First-principles data

* monoclinic ZrO2 (P21/c), Ga on Zr's site next to Ta on Zr's site, charge +1, spin 1/2, about C1 symmetry, nucleus: Zr with 7 O at 2.04 to 2.30 Å, 2.3 Å from the atom with the most spin: HSE06 (remark: a lower, rearranged state exists) quadrupole coupling eQVzz/h of ⁹¹Zr -30.3 MHz, field-gradient asymmetry η 0.83, net spin on the atom (in its Voronoi cell) -0.010 electrons, net s spin on the atom (in its PAW sphere) -0.002 electrons, net p spin on the atom (in its PAW sphere) -0.001 electrons, net d spin on the atom (in its PAW sphere) -0.007 electrons
* α-cristobalite SiO2(101) with 4.9 single silanols per nm², C atom (in a molecule with no bond to the surface; bonded to N and 3 C) of intact adsorbed tBuNH2, coverage 0.61 per nm²: PBEsol ΔSCF on r²SCAN+rVV10 geometries (remark: its lab check passed, but had no case like this) core-level C 1s binding energy (from the vacuum level of the adsorbate-free surface, calibrated to one measured line) 291.73 eV
* Ir (Fm-3m), free-standing 5.12 nm thick (111) film, 23 atomic layers, 300 K, current along [10-1]: RPBE on rescaled r²SCAN geometries (remark: not checked against measurements) ballistic conductance per width (Fermi level shifted by -0.2 eV) 115 G₀/nm, ballistic conductance per width (Fermi level shifted by -0.1 eV) 113 G₀/nm, ballistic conductance per width (Fermi level shifted by +0.1 eV) 112 G₀/nm, ballistic conductance per width (Fermi level shifted by +0.2 eV) 113 G₀/nm
* amorphous InGaZnO_x (In/Ga/Zn molar ratio 1/2/1), O atom (neighbours Ga at 1.75 Å (which has 3 O), Zn at 1.98 Å (4 O), In at 2.25 Å (6 O); 3.41 Å from the defect) at an O vacancy (charge +2; the missing O was bonded to 2 In and 1 Ga; nearest metals Ga at 2.4 Å, In at 2.4 Å, In at 2.4 Å, Zn at 3.0 Å and In at 3.6 Å): LAK on r²SCAN geometries (remark: such values missed their lab check; a learned potential made the glass) quadrupole coupling C_Q of ¹⁷O -4.98 MHz, field-gradient asymmetry η 0.78